DFT results

Compound & Case & Method & Remark & Result \\
\hline
5-layer WSe$_{2}$ van der Waals homostructure with an AbA/BcB/CaC/AbA/BcB stacking pattern & anion positions in capital letters, lowest atomic plane first & optB86b-vdW & not checked against measurements & Δz between the facing atomic planes of layers 1 and 2 (bottom layer = 1) 3.197 Å; Δz between the facing atomic planes of layers 2 and 3 (bottom layer = 1) 3.197 Å; Δz between the facing atomic planes of layers 3 and 4 (bottom layer = 1) 3.197 Å; Δz between the facing atomic planes of layers 4 and 5 (bottom layer = 1) 3.197 Å \\
4-layer stack of BN in Ab Ca Ac Cb stacking & anion positions in capital letters, lowest atomic plane first & optB86b-vdW & not checked against measurements & Δz between the facing atomic planes of layers 1 and 2 (bottom layer = 1) 3.255 Å; Δz between the facing atomic planes of layers 2 and 3 (bottom layer = 1) 3.260 Å; Δz between the facing atomic planes of layers 3 and 4 (bottom layer = 1) 3.255 Å \\
5-layer stack of MoS2 in AbA BcB CbC BcB AbA stacking & anion positions in capital letters, lowest atomic plane first & DFT-LDA & not checked against measurements & Δz between the facing atomic planes of layers 1 and 2 (bottom layer = 1) 2.894 Å; Δz between the facing atomic planes of layers 2 and 3 (bottom layer = 1) 2.928 Å; Δz between the facing atomic planes of layers 3 and 4 (bottom layer = 1) 2.928 Å; Δz between the facing atomic planes of layers 4 and 5 (bottom layer = 1) 2.894 Å \\
5-layer stack of WS2 in AbA BcB CaC BcB CaC stacking & anion positions in capital letters, lowest atomic plane first & DFT-LDA & not checked against measurements & Δz between the facing atomic planes of layers 1 and 2 (bottom layer = 1) 2.936 Å; Δz between the facing atomic planes of layers 2 and 3 (bottom layer = 1) 2.942 Å; Δz between the facing atomic planes of layers 3 and 4 (bottom layer = 1) 2.944 Å; Δz between the facing atomic planes of layers 4 and 5 (bottom layer = 1) 2.939 Å \\